Within r²SCAN, Mo$_{3}$Al$_{4}$Ge$_{2}$ in C2, No. 5 is found to have a ħω_p of 2.50 eV, a √⟨v_F²⟩ of 3.30 ×10⁵ m/s, a λ × ρ$_{0}$ of 29.3 ×10⁻¹⁶ Ω m², a minimum plasma energy ħω_p of 1.97 eV, an ω$_{p}$,max of 3.14 eV and a best-axis ρλ of 19.6 ×10⁻¹⁶ Ω m².
Within r²SCAN, SrIr$_{2}$In$_{9}$ in P6/mmm, No. 191 is found to have a ħω_p of 2.92 eV, a √⟨v_F²⟩ of 6.87 ×10⁵ m/s, a λ × ρ$_{0}$ of 41.5 ×10⁻¹⁶ Ω m², a minimum plasma energy ħω_p of 2.68 eV, an ω$_{p}$,max of 3.36 eV and a best-axis ρλ of 32.7 ×10⁻¹⁶ Ω m².
Within r²SCAN, Sr3Ga3Si2 in Cmcm is found to have a ħω_p of 2.56 eV, a √⟨v_F²⟩ of 4.29 ×10⁵ m/s, a λ × ρ$_{0}$ of 36.9 ×10⁻¹⁶ Ω m², a minimum plasma energy ħω_p of 1.29 eV, an ω$_{p}$,max of 3.71 eV and a best-axis ρλ of 19.3 ×10⁻¹⁶ Ω m².
Within r²SCAN, YPd$_{2}$Ga$_{2}$ in I4/mmm, No. 139 is found to have a ħω_p of 6.32 eV, a √⟨v_F²⟩ of 7.12 ×10⁵ m/s, a λ × ρ$_{0}$ of 9.24 ×10⁻¹⁶ Ω m², a minimum plasma energy ħω_p of 4.38 eV, an ω$_{p}$,max of 7.09 eV and a best-axis ρλ of 7.27 ×10⁻¹⁶ Ω m².
Within r²SCAN, LaCu$_{4}$Al$_{2}$ in I4/mmm, No. 139 is found to have a ħω_p of 4.66 eV, a √⟨v_F²⟩ of 5.69 ×10⁵ m/s, a λ × ρ$_{0}$ of 13.8 ×10⁻¹⁶ Ω m², a minimum plasma energy ħω_p of 4.47 eV, an ω$_{p}$,max of 5.02 eV and a best-axis ρλ of 11.7 ×10⁻¹⁶ Ω m².
La5MgIn4 in P4/mmm was studied in r²SCAN, where its ħω_p equals 2.57 eV, its √⟨v_F²⟩ equals 3.24 ×10⁵ m/s, its λ × ρ$_{0}$ equals 29.8 ×10⁻¹⁶ Ω m², its minimum plasma energy ħω_p equals 1.97 eV, its ω$_{p}$,max equals 2.82 eV and its best-axis ρλ equals 25.2 ×10⁻¹⁶ Ω m².
Ba$_{4}$CuGa$_{4}$ in P4$_{2}$/nmc, No. 137 was studied in r²SCAN, where its ħω_p equals 1.24 eV, its √⟨v_F²⟩ equals 2.83 ×10⁵ m/s, its λ × ρ$_{0}$ equals 99.0 ×10⁻¹⁶ Ω m², its minimum plasma energy ħω_p equals 1.15 eV, its ω$_{p}$,max equals 1.41 eV and its best-axis ρλ equals 82.7 ×10⁻¹⁶ Ω m².
Ni$_{3}$Cu$_{2}$Al$_{2}$ in C2/m, No. 12 was studied in r²SCAN, where its ħω_p equals 5.37 eV, its √⟨v_F²⟩ equals 5.17 ×10⁵ m/s, its λ × ρ$_{0}$ equals 9.20 ×10⁻¹⁶ Ω m², its minimum plasma energy ħω_p equals 4.57 eV, its ω$_{p}$,max equals 6.00 eV and its best-axis ρλ equals 7.47 ×10⁻¹⁶ Ω m².
Y$_{2}$Ni$_{4}$Ge$_{3}$P in P4mm, No. 99 was studied in r²SCAN, where its ħω_p equals 4.55 eV, its √⟨v_F²⟩ equals 4.79 ×10⁵ m/s, its λ × ρ$_{0}$ equals 12.1 ×10⁻¹⁶ Ω m², its minimum plasma energy ħω_p equals 3.98 eV, its ω$_{p}$,max equals 5.51 eV and its best-axis ρλ equals 9.41 ×10⁻¹⁶ Ω m².
Cu$_{2}$InS$_{3}$ in Cc, No. 9 was studied in r²SCAN, where its ħω_p equals 2.64 eV, its √⟨v_F²⟩ equals 3.29 ×10⁵ m/s, its λ × ρ$_{0}$ equals 25.0 ×10⁻¹⁶ Ω m², its minimum plasma energy ħω_p equals 2.28 eV, its ω$_{p}$,max equals 3.07 eV and its best-axis ρλ equals 18.8 ×10⁻¹⁶ Ω m².
Y2TeSe in P63/mmc was studied in r2SCAN+rVV10, where its ħω_p equals 2.45 eV, its √⟨v_F²⟩ equals 4.76 ×10⁵ m/s, its λ × ρ$_{0}$ equals 42.5 ×10⁻¹⁶ Ω m², its minimum plasma energy ħω_p equals 1.77 eV, its ω$_{p}$,max equals 2.73 eV and its best-axis ρλ equals 35.8 ×10⁻¹⁶ Ω m².
La$_{2}$ScIr$_{4}$Sb$_{3}$ in P$\bar{4}$m2, No. 115 was studied in r²SCAN, where its ħω_p equals 2.32 eV, its √⟨v_F²⟩ equals 2.89 ×10⁵ m/s, its λ × ρ$_{0}$ equals 29.2 ×10⁻¹⁶ Ω m², its minimum plasma energy ħω_p equals 2.26 eV, its ω$_{p}$,max equals 2.35 eV and its best-axis ρλ equals 29.1 ×10⁻¹⁶ Ω m².